First-principles data

1. w-GaN(0001) capacitor (W(110) electrodes, shorted, V = 0), 8 cation planes thick, bcc W strained to fit the film, single domain: HSE06 band edges on the r²SCAN+rVV10 line-up (remark: this method missed its lab check; an interface reacted; a band edge is near the Fermi level in r2SCAN+rVV10, so carriers may spill into the film; in GaN, electron barriers came out too high and hole barriers too low) electron injection barrier at the electrode from which the polarization points away 0.66 eV, φBn at the interface where P points from the film into the electrode 1.72 eV, hole Schottky barrier height with polarization pointing away from the interface 2.58 eV, hole Schottky barrier height with polarization pointing toward the interface 1.51 eV
2. Si4O5N2/Si(001) interface with a nearby nitrogen vacancy, at a depth of 1.9 Å in amorphous Si4O5N2 from interface 2, 3-fold coordinated by Si: HSE06 (remark: one site in one model; one charge is only metastable; the defect moves or rebonds away from this site; this method missed its lab check; includes rebonding) mass-weighted atomic displacement on charge capture or emission, ΔQ (+1/-1) 11.6 amu^½ Å
3. wurtzite AlN with Sc on 33.3% of the cation sites, (0001) film at +3% biaxial strain, one quasi-random Al32Sc16N48 cell, uniform polarization reversal through the layered hexagonal structure: HSE06 on r²SCAN+rVV10 geometries (remark: not checked against measurements) transition-state energy for polarization switching, relative to the initial polar state 65.4 meV per formula unit
4. GaMe3 adsorbed on bare NiSi(010), in the setting Pnma, whose b is the shortest axis, coverage 0.89 per nm², reacted: split into GaCH3 (on Ni and Si) and 2 × CH3 (on Si), 2 Ga-C bonds opened: r²SCAN+rVV10 (remark: not checked against measurements; the thin slab distorts; the surface is metastable, as it has a lower form; other products may be lower) reactive adsorption energy from the gas (negative if exothermic) -2.81 eV